Calculated properties

crystal; system; theory; remark; thermodynamic threshold (T = 0 K) [eV]
gas-phase dissociative ionization e⁻ + BH(NEtMe) → BH⁺ + NEtMe + 2 e⁻; -; B2GP-PLYP-D3(BJ)//ωB97X-D3(BJ); not checked against measurements; 14.22
electron-attachment-induced fragmentation of vapor-phase CFClBrI into CClBrI⁻ and neutral F; -; r2SCAN-D4//ωB97X-D3(BJ); not checked against measurements; 2.04
the gas-phase ion-pair formation e⁻ + SnF(NH2) → SnF⁺ + NH2⁻ + e⁻; -; r2SCAN-D4//ωB97X-D3(BJ); not checked against measurements; 10.04
gas-phase dissociative ionization e⁻ + c-C4H2F6 → C4H2F5⁺ (SMILES F[C]1CC(F)(F)C1(F)F) + F + 2 e⁻; parent molecule: 1,1,2,2,3,3-hexafluorocyclobutane; ωB97M-V//ωB97X-D3(BJ); -; 13.90
appearance of F⁺ from gaseous PdF4 under electron impact (co-products: PdF3 + 2 e⁻); -; r2SCAN-D4//ωB97X-D3(BJ); not checked against measurements; 19.75
electron-induced dipolar dissociation of gaseous PH(SiH3) into H⁻ and rearranged P(SiH3)⁺; -; B2GP-PLYP-D3(BJ)//ωB97X-D3(BJ); not checked against measurements; 10.64
the gas-phase dissociative electron attachment e⁻ + NiH → Ni⁻ + H; -; r2SCAN-D4//ωB97X-D3(BJ); "not checked against measurements; the double hybrid and the other functionals disagree"; 1.82
gas-phase dissociative electron attachment e⁻ + InMe(NiPr2) → InMe⁻ + NiPr2; -; ωB97M-V//ωB97X-D3(BJ); not checked against measurements; 0.93
gas-phase DI channel e⁻ + SiH2ClBr → 2e⁻ + SiH2Br⁺ + Cl; -; r2SCAN-D4//ωB97X-D3(BJ); not checked against measurements; 12.50
electron-attachment-induced fragmentation of vapor-phase SiFBrI into SiFI⁻ and neutral Br; -; ωB97M-V//ωB97X-D3(BJ); not checked against measurements; 0.88
gas-phase dissociative electron attachment e⁻ + Rh(Me-amd)(CO) → Rh(CO)⁻ + Me-amd; Me-amd: N,N'-dimethylacetamidinato; PBE0-D3(BJ)//ωB97X-D3(BJ); not checked against measurements; 1.93
gas-phase DEA channel Ir(NH2)3 + e⁻ → Ir(NH2)2⁻ + NH2; -; r2SCAN-D4//ωB97X-D3(BJ); not checked against measurements; 2.37